Calculated properties

crystal	symmetry	system	functional	result
Cu3Au-type Pt3In	-	ε_[001] = +1.2%, uniaxial	PET-OMat-S (machine-learned potential)	minimum optical phonon frequency ω_min at the Γ point (imaginary modes negative) 91.27 cm^-1
GaAl3	C2/m, monoclinic	-	HSE06	cell volume per atom 16.6 Å³/atom
YPd2Ge2	I4/mmm, tetragonal	ε_[100] = -0.5%, uniaxial	PBEsol	minimum optical phonon frequency ω_min at the Γ point (imaginary modes negative) 82.95 cm^-1
YAsO2S	P3m1, trigonal	-	HSE06	calculated smallest direct gap 3.409 eV
Ba2Sc2O5	P4/mmm, tetragonal	-	MACE-MPA-0 (machine-learned potential)	heat of formation -3.24 eV atom⁻¹
TiAl2Si	Cmcm, orthorhombic	lattice fixed to that of ZrAl2Si	r2SCAN	average nearest-neighbour interatomic distance 2.613 Å; mean distance between the titanium site and the 13 closest atoms 2.987 Å
Al2B5N6P	R3m	+1.5% biaxial strain in the (0001) plane	PET-OMat-S (machine-learned potential)	minimum optical phonon frequency ω_min at the Γ point (imaginary modes negative) 113.5 cm^-1
Na2MnSnI6	R3	-	PBEsol	elastic modulus C33 30.67 GPa; elastic modulus C44 10.33 GPa; maximum atom-resolved spin moment 4.448 μB; Voigt-Reuss-Hill Poisson ratio ν_VRH 0.331; vL (polycrystal) 2.620 km/s; vt (polycrystal) 1.318 km/s
LiCu2Si	Fm-3m	at 10 GPa	PET-OMAD-S (machine-learned potential)	modulus of rigidity (Hill average) 64.76 GPa; Young's modulus (Voigt–Reuss–Hill average) 170.2 GPa; elastic modulus C11 184.9 GPa; elastic modulus C12 136.7 GPa; elastic modulus C44 122.2 GPa; Voigt-Reuss-Hill Poisson ratio ν_VRH 0.314
AgCu2InS4	I-42m, tetragonal	lattice fixed to that of AgCu2GaS4	r2SCAN+D3(BJ)	density of electronic states g(E) within roughly 0.2 eV on either side of the Fermi level 0.611 states/eV per atom
VRuPtAu	Pmmm, orthorhombic	-	PET-OMat-S (machine-learned potential)	minimum optical phonon frequency ω_min at the Γ point (imaginary modes negative) -60.26 cm^-1
KNaRbIrH6	F-43m, cubic	-	PBEsol	heat of formation -0.34 eV atom⁻¹
InAl2P2As	P3m1, trigonal	(10-10) plane strained biaxially by +1.5%	r2SCAN	cell volume per atom 23.4 Å³/atom
Nb4AsP3	C2, monoclinic	(001) plane strained biaxially by -1.5%	PET-OMat-S (machine-learned potential)	E_strain 9.667 meV atom⁻¹; average in-plane stress (tensile positive) -6.414 GPa
MgGa2GeN4	I-42m, tetragonal	-	r2SCAN+rVV10	electron effective mass 0.21 m₀
InGaAs2	Pmm2, orthorhombic	-	PBEsol	minimum optical phonon frequency ω_min at the Γ point (imaginary modes negative) 28.44 cm^-1